Simulation summary

r2SCAN+rVV10 on r2SCAN geometries predicts that one impact of a neutral 50 eV Ar atom on Si(111), with one H on each top Si atom, after 5.2 exchanges per nm² of H for Cl (incident along the normal, aimed at a point 0.1 Å from the highest Si atom, on a line that passes 0.10 Å from H 1.5 Å above the top and 0.10 Å from Si at the top, slab at 0 K) (remark: not checked against measurements; one trajectory, not a mean) has a net energy change of the relaxed slab plus any departed species at rest, relative to the pristine slab and the free projectile of 9.98 eV.
RPBE on r2SCAN geometries gives one impact of a neutral 25 eV Ar atom on α-cristobalite SiO₂(101) bearing 2.4 trimethylsiloxy groups and 2.4 OH per nm² (incident along the normal, aimed at a point 0.1 Å from the highest Si atom, on a line that passes 0.87 Å from H 2.2 Å above the top and 1.28 Å from C 1.2 Å above the top, slab at 0 K) (remark: not checked against measurements; a longer run might end differently; one trajectory, not a mean) a net energy change of the relaxed slab plus any departed species at rest, relative to the pristine slab and the free projectile of 3.53 eV.